Task: estimate the r2SCAN result for nitrogen trapped by the silicon vacancy in hexagonal Pd2Si (P-62m, no. 189) (the lowest of the inequivalent Si sites, N next to 1 Si and 3 Pd, host Si displaced off the lattice sites, including the vacancy's formation, N taken from NH3 with release of H2, removed Si referred to the pure element) (remark: not checked against measurements; the whole cell distorts, so it may depend much on the cell's size).
Answer: solution energy without ZPE correction 4.64 eV and ZPE-corrected solution energy 4.20 eV

Q: What does RPBE on r2SCAN geometries give for Co on Si's site in Ti3SiC2 (P63/mmc) (remark: not checked against measurements)?
A: The heat of solution of cobalt (references: bulk Co and bulk Si) is 1.17 eV.

Task: estimate the rev-vdW-DF2 on r2SCAN+rVV10 geometries result for one NH3 molecule in methylated silica glass (SiCOH) with three Si atoms for every two methyl groups (simulation cell Si27C18O45H54) (most stable site in a single supercell, center 1.19 Å from the nearest unperturbed host atom, shortest guest–host distance d(H–H) = 2.44 Å) (remark: not checked against measurements; the glass is a bond-switching model).
Answer: solution energy (relative to the free gas, negative if bound) -0.33 eV

Task: estimate the optB86b-vdW on r2SCAN geometries result for Ge on Ru's site in RuAl (Pm-3m) (remark: not checked against measurements).
Answer: heat of solution of germanium (references: bulk Ge and bulk Ru) 0.88 eV

Task: estimate the PBE0-D3(BJ) on r2SCAN+rVV10 geometries result for one Xe atom in BPSG with an atomic ratio B:P:Si = 3:2:14 (modeled as Si28B6P4O75) (min.-energy site, 1 cell, d(center–nearest atom) = 2.95 Å in pristine glass, min. contact d(Xe···O) = 3.18 Å) (remark: not checked against measurements; the glass is a bond-switching model).
Answer: solution energy (relative to the free gas, negative if bound) -0.15 eV

Task: estimate the PBEsol on rescaled r2SCAN geometries result for a Cl_i center in cubic Ni3Al (Pm-3m, no. 221) (energetically most favorable site, gaseous Cl2 as the Cl reservoir) (remark: not checked against measurements; run without spin, though r2SCAN would give the crystal moments; the small cell strains the interstitial, raising its energy).
Answer: solution energy without ZPE correction 3.56 eV and heat of solution with the ZPE correction calculated in r2SCAN 3.62 eV

Task: estimate the rev-vdW-DF2 on r2SCAN+rVV10 geometries result for one Cl2 molecule in compacted amorphous SiO2 (min.-energy site, 1 cell, d(center–nearest atom) = 2.48 Å in pristine glass, min. contact d(Cl···O) = 2.78 Å) (remark: not checked against measurements; the glass is a bond-switching model; for the intact gas, which may also react with the glass).
Answer: solution energy (relative to the free gas, negative if bound) 0.47 eV

Q: What does r2SCAN give for an O_i center in hexagonal Zr (P6_3/mmc, no. 194) (energetically preferred site, O with 6 neighboring Zr, referenced to O2 gas) (remark: this method missed its lab check on heats of solution)?
A: The solution energy without ZPE correction is -6.03 eV and the ZPE-corrected solution energy is -6.01 eV.

Task: estimate the rev-vdW-DF2 on r2SCAN+rVV10 geometries result for one HF molecule in organosilicate glass (SiCOH) with CH2 as a quarter of its bridges (modelled as Si32C16O48H32) (at one cell's lowest site, centred 2.03 Å from the nearest atom of the undisturbed glass, closest contact H to O 1.55 Å) (remark: not checked against measurements; the glass is a bond-switching model).
Answer: solution energy (relative to the free gas, negative if bound) -0.52 eV

Task: estimate the PBEsol on rescaled r2SCAN geometries result for oxygen trapped by the silicon vacancy in cubic CoSi (P2_13, no. 198) (O coordination: 1 Si + 3 Co, incl. E_f(V_Si) vs. elemental Si, O source: H2O, H2 released) (remark: not checked against measurements).
Answer: solution energy without ZPE correction 4.84 eV and heat of solution with the ZPE correction calculated in r2SCAN 4.63 eV

Task: estimate the rev-vdW-DF2 on r2SCAN+rVV10 geometries result for one He atom in hydrogenated amorphous silicon carbonitride (a-SiCN:H, 21 at.% H, Si46N32C26H28 cell) (min.-energy site, 1 cell, d(center–nearest atom) = 2.23 Å in pristine glass, min. contact d(He···H) = 2.23 Å) (remark: not checked against measurements; the glass is a bond-switching model).
Answer: solution energy (relative to the free gas, negative if bound) -0.06 eV

Task: estimate the PBEsol on r2SCAN geometries result for an extra Cu atom in organosilicate glass (SiCOH) with two methyl groups to three Si (charge -1, Fermi level at mid-gap, mean over cells' lowest sites) (remark: not checked against measurements; the glass is a bond-switching model).
Answer: E_sol vs. bulk Cu 4.09 eV and formation energy with μ_Cu set to the energy of an isolated Cu atom 0.01 eV

Q: What does r2SCAN give for a Si_N center in tetragonal Ti2N (P4_2/mnm, no. 136) (remark: not checked against measurements)?
A: The solution energy of Si relative to bulk Si and N2 is 5.51 eV.

Task: estimate the r2SCAN result for F trapped at a vacancy of Co in CoAl (Pm-3m) (F next to 1 Co and 4 Al, including the vacancy's formation, F taken from F2 gas, removed Co referred to the pure element) (remark: not checked against measurements; run without spin, though r2SCAN would give the crystal moments).
Answer: solution energy without ZPE correction -0.35 eV and ZPE-corrected solution energy -0.34 eV

Q: What does PBEsol on rescaled r2SCAN geometries give for fluorine trapped by the aluminum vacancy in cubic NiAl (Pm-3m, no. 221) (F–Al coordination number 2, V_Al rearranged to V_Ni + Ni_Al, vacancy E_f included, references: HF (giving off H2) for F, the pure element for Al) (remark: not checked against measurements)?
A: The solution energy without ZPE correction is 3.21 eV and the heat of solution with the ZPE correction calculated in r2SCAN is 3.14 eV.

Task: estimate the DD-PBE0 on r2SCAN geometries result for amorphous SiOCN with 11% H and one added Co atom (q = -1, midgap Fermi level, mean over the most stable site in each supercell) (remark: not checked against measurements; the glass is a bond-switching model; an electronic state is unsure; this method may prefer other sites).
Answer: formation energy with μ_Co set to the energy of an isolated Co atom -0.02 eV

Task: estimate the RPBE on rescaled r2SCAN geometries result for a Cl_i center in cubic RuSi (Pm-3m, no. 221) (ground-state configuration, Cl adjacent to 2 Si and 4 Ru, Cl2 gas as the Cl reservoir) (remark: not checked against measurements; the small cell strains the interstitial, raising its energy).
Answer: solution energy without ZPE correction 8.58 eV and heat of solution with the ZPE correction calculated in r2SCAN 8.62 eV

Task: estimate the r2SCAN on r2SCAN+rVV10 geometries result for one H2O molecule in Si52N56H16 model of Si-rich a-SiN:H with 13% hydrogen content (min.-energy site, 1 cell, d(center–nearest atom) = 2.32 Å in pristine glass, min. contact d(H···N) = 1.83 Å) (remark: not checked against measurements; the glass is a bond-switching model; for the intact gas, which may also react with the glass).
Answer: solution energy (relative to the free gas, negative if bound) -0.39 eV

Q: What does DD-PBE0 on r2SCAN geometries give for an extra Li atom in organosilicate glass (SiCOH) with one methyl group to three Si (charge +1, Fermi level at mid-gap, mean over cells' lowest sites) (remark: not checked against measurements; the glass is a bond-switching model)?
A: The formation energy with μ_Li set to the energy of an isolated Li atom is -3.58 eV.

Q: What does RPBE on r2SCAN geometries give for a Ni_Al center in tetragonal CuAl2 (I4/mcm, no. 140) (rich limits from the elemental reference phases or the onset of spontaneous vacancy formation, neglecting secondary compound phases) (remark: not checked against measurements)?
A: The dissolution energy of Ni from bulk Ni (Cu-rich) is 0.03 eV and the dissolution energy of Ni from bulk Ni (Al-rich) is 0.26 eV.

Task: estimate the r2SCAN+rVV10 result for one NH3 molecule in amorphous sp²-bonded BN (at one cell's lowest site, centred 2.39 Å from the nearest atom of the undisturbed glass, closest contact N to B 1.55 Å) (remark: not checked against measurements; the glass is a bond-switching model; bonds of the glass change; for the intact gas, which may also react with the glass; counted from a lower form of the glass).
Answer: solution energy (relative to the free gas, negative if bound) -3.25 eV and ZPE correction to the solution energy 0.14 eV

Q: What does r2SCAN+rVV10 give for one Kr atom in amorphous HfO2 (at one cell's lowest site, centred 2.45 Å from the nearest atom of the undisturbed glass, closest contact Kr to O 2.68 Å) (remark: not checked against measurements; a learned potential made the glass)?
A: The solution energy (relative to the free gas, negative if bound) is 1.28 eV and the ZPE correction to the solution energy is 0.03 eV.

Task: estimate the r2SCAN+rVV10 on rescaled r2SCAN geometries result for chlorine trapped by the carbon vacancy in cubic TaC (Fm-3m, no. 225) (Cl coordination: 6 Ta + 12 C, incl. E_f of the C vacancy, μ_Cl from Cl2(g), μ_C from elemental C) (remark: not checked against measurements).
Answer: solution energy without ZPE correction 3.00 eV and heat of solution with the ZPE correction calculated in r2SCAN 3.04 eV

Task: estimate the r2SCAN result for amorphous MgSiO3 with one added Cu atom (q = +1, midgap Fermi level, mean over the most stable site in each supercell) (remark: not checked against measurements; a learned potential made the glass; the glass settled further in some cells).
Answer: E_sol vs. bulk Cu 0.82 eV and formation energy with μ_Cu set to the energy of an isolated Cu atom -3.08 eV

Q: What does DD-PBE0 on r2SCAN geometries give for an interstitial Sb atom in OSG (SiCOH) with two methyl groups per three Si atoms (q = -1, midgap Fermi level, mean over the most stable site in each supercell) (remark: not checked against measurements; the glass is a bond-switching model)?
A: The formation energy with μ_Sb set to the energy of an isolated Sb atom is 2.10 eV.

Q: What does HSE06 on r2SCAN geometries give for amorphous SiO2 with one added Mg atom (for q = 0, averaged over cells with only the lowest-energy site of each counted) (remark: not checked against measurements; a learned potential made the glass)?
A: The formation energy with μ_Mg set to the energy of an isolated Mg atom is -0.86 eV.

Task: estimate the r2SCAN+rVV10 on r2SCAN geometries result for amorphous HfSiO4 with one added Mo atom (q = +1, midgap Fermi level, mean over the most stable site in each supercell) (remark: not checked against measurements; a learned potential made the glass).
Answer: E_sol vs. bulk Mo 2.35 eV and formation energy with μ_Mo set to the energy of an isolated Mo atom -3.64 eV

Q: What does r2SCAN give for an additional Mg atom in porous low-k organosilicate (SiCOH) containing two CH3 groups for every three Si (q = +1, midgap Fermi level, mean over the most stable site in each supercell) (remark: not checked against measurements; the glass is a bond-switching model)?
A: The E_sol vs. bulk Mg is 0.98 eV and the formation energy with μ_Mg set to the energy of an isolated Mg atom is -0.73 eV.

Q: What does r2SCAN on r2SCAN+rVV10 geometries give for one Kr atom in amorphous silicon oxycarbide with 9% C and no H (modelled as Si42C10O64) (at one cell's lowest site, centred 3.49 Å from the nearest atom of the undisturbed glass, closest contact Kr to O 3.49 Å) (remark: not checked against measurements; the glass is a bond-switching model)?
A: The solution energy (relative to the free gas, negative if bound) is -0.09 eV.

Task: estimate the DD-PBE0 on r2SCAN geometries result for an interstitial Cu solute atom in hydrogenated amorphous silicon carbonitride SiCN:H (39% H) (for q = 0, averaged over cells with only the lowest-energy site of each counted) (remark: not checked against measurements; the glass is a bond-switching model).
Answer: formation energy with μ_Cu set to the energy of an isolated Cu atom -1.07 eV

Task: estimate the RPBE on r2SCAN geometries result for amorphous TaN with one added Ru atom (seeded in the largest open-volume sites and relaxed, site-averaged) (remark: not checked against measurements; a learned potential made the glass).
Answer: E_sol vs. bulk Ru 0.89 eV

Q: What does r2SCAN give for amorphous Ta2N with one added K atom (seeded in the largest open-volume sites and relaxed, site-averaged) (remark: not checked against measurements; a learned potential made the glass)?
A: The E_sol vs. bulk K is 3.28 eV.